Calculated properties

r2SCAN run on monoclinic CsMnTc2O8 (C2/m) finished: site-projected magnetic moment of Mn = 3.85 μB, site-projected magnetic moment of Tc = -0.11 μB
r2SCAN run on tetragonal Ag2MnInS4 (I-4) finished: shear modulus G = 11.1 GPa, modulus of elasticity in tension = 31.4 GPa, Poisson's coefficient ν = 0.41, ρ_calc = 4.62 g/cc, inverse volume compressibility = 60.9 GPa, A_U = 1.8
r2SCAN+U+rVV10 run on monoclinic Mn(SO4)(OH)·2H2O (P21/c) finished: effective density of states in the valence band at 300 K = 4.8e+20 per cm³, energy offset ΔE to the next same-spin valence band = 0.00 eV, energy separation between the spin-up and spin-down valence-band maxima = 0.87 eV
r2SCAN+rVV10 shifted to the HSE06 gap run on rhombohedral Ba10N5ICl4 (R-3m) finished: calculated blueshift of the absorption onset from the bandgap = 0.44 eV, energy at which direct absorption first reaches 10 per micrometre = 2.97 eV, absorption coefficient at 589 nm from direct transitions = 0.22 per μm, ideal solar conversion efficiency of a 0.5 micron thick PV cell without phonon-assisted absorption = 13.9 %
r2SCAN run on tetragonal NdFe4Al8 (I4/mmm) (remark: metallic, and in good metals electrons carry most of the heat) finished: bulk-to-shear modulus ratio = 1.30, longitudinal speed of sound = 6.66 km/s, shear sound velocity = 4.10 km/s, average elastic wave velocity v_m = 4.53 km/s, Debye temp. = 547 K, minimum lattice contribution to the thermal conductivity = 1.4 W/mK
r2SCAN run on orthorhombic La4Cu5As8 (Amm2) finished: La 5d partial density of states at the Fermi level per eV per La atom = 0.098, La 4f partial density of states at the Fermi level per eV per La atom = 0.043, Cu 3d partial density of states at the Fermi level per eV per Cu atom = 0.073, As 4s partial density of states at the Fermi level per eV per As atom = 0.013, As 4p partial density of states at the Fermi level per eV per As atom = 0.17
r2SCAN+rVV10 run on rhombohedral LaAg3Se3 (R-3) finished: basal-plane hole effective mass = 0.68 m_e, hole effective mass along c = 1.2 m_e
r2SCAN run on tetragonal V5Cr4Mn (P4/mmm) finished: bare plasma frequency ω_pl = 5.13 eV, root-mean-square Fermi velocity = 4.01 ×10⁵ m/s, product of electrical resistivity ρ and carrier mean free path λ = 8.23 ×10⁻¹⁶ Ω m², minimum plasma frequency = 4.03 eV, maximum Drude plasma frequency = 5.61 eV, ρλ along the most favorable axis = 6.85 ×10⁻¹⁶ Ω m²
r2SCAN run on Sc4SnSiC2 (P-6m2) finished: R(450 nm) = 45 %, R(550 nm) = 55 %, R(633 nm) = 55 %, R(650 nm) = 55 %
HSE06 run on trigonal Cm2TeS2 (P-3m1) finished: calculated minimum vertical gap between the valence and conduction bands = 2.45 eV, bandgap calculated with spin–orbit coupling (SOC) = 2.21 eV
r2SCAN run on tetragonal TiNbWZn (P4mm) finished: unscreened free-carrier plasma energy ħω_p = 3.89 eV, smallest eigenvalue of the unscreened plasma frequency tensor = 3.55 eV, lowest plasmon energy = 20.20 eV, opaque-surface solar absorptance α_sol = 42 %, visible light transmittance of a 10 nm film = 19 %, hyperbolic bandwidth = 0.00 eV
r2SCAN+rVV10 run on tetragonal La2YBi2 (P4/mbm) finished: nearest-neighbour bond length d(Y–Bi) = 3.25 angstrom, nearest-neighbour bond length d(La–Bi) = 3.27 angstrom